First-principles data

crystal  symmetry  case  method  remark  result
L12 TiRh₃  -  ruthenium dopant on a titanium site (RuTi), on 1 of 8 sublattice sites  optB86b-vdW  -  density of electronic states g(E) within roughly 0.4 eV on either side of the Fermi level 0.849 states/eV per atom
Ca4Al6O13  I-43m  Ni substituting for Al, 1 in 12  DFT-LDA  -  total spin magnetic moment of the cell 3 Bohr magnetons; maximum atom-resolved spin moment 1.762 Bohr magnetons
tetragonal Al2 Mo5 Ru1  P4̄m2, No. 115  neutral aluminum antisite on the molybdenum site (AlMo) (site 1 of 2), 32-atom simulation cell  DFT (r2SCAN)  -  density of electronic states g(E) within roughly 0.4 eV on either side of the Fermi level 0.508 states/eV per atom
orthorhombic Co2 La1 Y1 (010) surface  Amm2, No. 38  8.0 Å thick film  DFT (r2SCAN)  -  work function φ 2.93 eV
S4 Sn1 Te1  -  bismuth dopant on a tin site (BiSn) in a sheet, on 1 of 12 sublattice sites  DFT (r2SCAN)  doubtful  substitution energy 1.03 eV
rhombohedral Cu1 Lu1 O2  R3̄m, No. 166  -  MS1  -  average electron effective mass 0.66 m₀
MnIrCoPb  Imm2  -  DFT (r2SCAN)  -  longitudinal wave velocity of the polycrystalline aggregate 4.033 km/s; transverse sound velocity vt of the polycrystalline aggregate 1.914 km/s; Debye temperature ΘD from the average sound velocity 257.1 K
monoclinic Ba1 Sr3 Zn2  C2/m, No. 12  neutral strontium vacancy defect (VSr) (site 3 of 3), supercell size: 36 atoms, reference: pure elements  DFT (PBEsol)  -  defect formation energy 1.15 eV
hexagonal As2 La2 Pd1  P6₃/mmc, No. 194  platinum dopant on a palladium site (PtPd), on 1 of 6 sublattice sites  DFT (r2SCAN)  -  substitution energy -0.18 eV
monoclinic P1 Pt3 Sr1  C2/m, No. 12  barium dopant on a strontium site (BaSr), on 1 of 6 sublattice sites  MS-B86bl  doubtful: it includes the strain energy of another functional's geometry  substitution energy 0.34 eV
tetragonal Mg2 N2 Zn1 (110) surface  I4/mmm, No. 139  8.8 Å thick film  DFT-LDA  doubtful: the cell isn't fully relaxed  surface energy per unit area 0.84 J/m2
SrCoRuGe2  I-4m2  neutral Ge vacancy, 25-atom cell, from the pure elements  DFT (r2SCAN)  -  defect formation energy 3.14 eV